HSE06 predicts that WNi3In2 [P4/mmm] (on the lattice of WNi3Mg2) has a lowest optical-branch frequency at the BZ center (negative for an imaginary mode) of 86.64 cm⁻¹.
r²SCAN+D3(BJ) gives S2Sb [C2, #5] (using the AsS2 cell parameters) a lowest optical-branch frequency at the BZ center (negative for an imaginary mode) of 29.29 cm⁻¹.